We ran HSE06 on a vacancy of Ge next to a vacancy of O in α-quartz GeO2 (space group P3121) (charge +1, spin 1/2, about C1 symmetry, nucleus: Ge with 4 O at 1.70 to 1.92 Å, part of the defect, 4.25 Å from the atom with the most spin) and found that its ⁷³Ge NQCC (eQV_zz/h) is -67.8 MHz, its η is 0.11 and its Voronoi spin population of the atom is 0.000 electrons.